Computed values

compound, system, method, remark, (0/-1) charge transition level above the VBM of 4H-SiC [eV], (-1/-2) charge transition level above the VBM of 4H-SiC [eV]
"C vacancy near the SiO₂/4H-SiC interface, with SiO₂ on both polar faces", "5.8 Å into 4H-SiC from interface 2 (C face, (000-1), 4H-SiC/SiO₂), site bonded to 4 Si", r2SCAN, one site in one model; a metastable level in HSE06; the same calculation in HSE06 missed its lab check, 2.22, 2.27